First-principles data

According to PBEsol, the (110) surface of Au2GaSb in I-42d (8.0 Å thick film) (remark: doubtful: the cells may differ in a second way, such as a distortion that only some of them made, so their differences needn't come from the stated change) has a WF of 4.72 eV.

At the vdW-DF3-opt1 level, the (11-20) surface of MgScCu2Ga2 in P-3m1 (10.6 Å film) shows a WF of 4.32 eV.

At the r2SCAN-L level, a two-dimensional (2D) nanosheet of FeRhSe2 in P-4m2 (2 monolayers) shows a WF of 4.07 eV.

According to PBEsol, the (100) surface of BaMgAu in P4/nmm (13.4 Å film) has a WF of 2.87 eV.

At the BEEF-vdW level, the (110) surface of Mg4GaSn5 in P4/mmm (9.4 Å thick film) shows a WF of 4.11 eV.

At the SOGGA level, the (010) surface of Mg2GaGe in P21/m (7.9 Å thick film) shows a WF of 4.10 eV.

According to r2SCAN, the (110) surface of ZrAg4 in I4/m (18.5 Å thick film) has a WF of 4.40 eV.

At the PBEsol level, a (100) film of HfTa2Al2 (about 11 Å thick (on the ordered crystal's own axes), with Ga for the outermost Al) shows a WF of 4.25 eV.

At the HSE06 level, the (101) surface of Sr2PdIn2Sn4 in I4/mmm (11.4 Å film) shows a WF of 3.77 eV.

According to PBEsol, the (110) surface of SrRh2SiGe in P4/nmm (6.3 Å thick film) has a WF of 3.72 eV.

At the PBEsol level, the (11-20) surface of Al2PAs in R-3m (9.0 Å thick film) shows a WF of 4.72 eV.

According to HSE06, the (110) surface of ZrPd5In4 in P4/mmm (9.4 Å film) has a WF of 4.34 eV.

According to HSE06, the (010) surface of Zr2CrN3 in Immm (9.0 Å thick film) has a WF of 2.25 eV.

At the r2SCAN+rVV10 level, the (001) surface of Sc6Rh5Ge in Immm (20.5 Å thick film) shows a WF of 3.88 eV.

According to vdW-DF3-opt1, the (110) surface of Y5CuTe4 in I4/m (20.1 Å thick film) has a WF of 3.67 eV.

According to v2-sregTM, the (11-20) surface of TiIrGe in P-6m2 (6.4 Å film) has a WF of 4.52 eV.